1. TiZr2Se3S3 [P1], on the lattice of HfZr2Se3S3: r2SCAN+D3(BJ) wavenumber of the lowest-lying optical phonon at the Brillouin zone centre (negative if imaginary) 60.88 cm⁻¹
2. α-CdSO4: HSE06 calculated minimum vertical band gap 5.526 eV
3. triclinic N2IBrCl2 [P-1, triclinic]: PET-OMat-S+D3(BJ) (machine-learned potential) heat of formation -0.4 eV per atom
4. rhombohedral In2Al2AsBi3 [R3m, rhombohedral]: r2SCAN calculated energy gap 0.0 eV